First-principles data

PBEsol run on V4AgTe8 (vanadium silver telluride) in I-4m2, #119, Se_{Te} (4-fold site), on 1 of 16 sublattice sites finished: density of states within about 0.4 eV of the Fermi level = 0.570 states/eV per atom, spin polarisation near the Fermi level = 24.15 %, net spin moment of the cell = 12.66 μB, largest spin moment on one atom = 1.619 μB
rMS-RPBEl run on Ti2FeAl3 intermetallic in P63/mmc, #194, Mn_{Fe}, dopant: Mn, 25% (remark: doubtful) finished: density of states within about 0.4 eV of the Fermi level = 0.797 states/eV per atom, spin polarisation near the Fermi level = 5.55 %, net spin moment of the cell = 1.386 μB, largest spin moment on one atom = 2.379 μB